Simulation summary

We ran PBEsol on a Zn dopant on an In site (Zn(In)) in InAlO3 in R3c (sublattice concentration 1/8) (remark: doubtful: the moment doesn't fit the electron count, so bands are partly filled on this k-mesh) and found that its total spin magnetic moment of the cell is 0.544 μ_B and its maximum local spin moment is 0.048 μ_B.
When a neutral vacancy on the Zn sublattice (V(Zn)) in Mg3ZnO4 in Cmmm (32 atoms/cell) is calculated with vdW-DF-cx, the total spin magnetic moment of the cell is 2 μ_B and the maximum local spin moment is 0.229 μ_B.